DFT (r2SCAN) predicts that LaZn5 (Cmmm) has an imaginary part of the interband dielectric function at 0.5 eV of 106, an imaginary part of the interband dielectric function at 0.75 eV of 78, an imaginary part of the interband dielectric function at 1 eV of 53, an imaginary part of the interband dielectric function at 1.25 eV of 42, an imaginary part of the interband dielectric function at 1.5 eV of 34 and an imaginary part of the interband dielectric function at 2 eV of 26.

DFT (r2SCAN) gives Lu3Cu4Si4 (Immm) a CIE 1976 lightness of 75, an a* of 3, a b* of 1 and a C* (CIELAB color) of 3.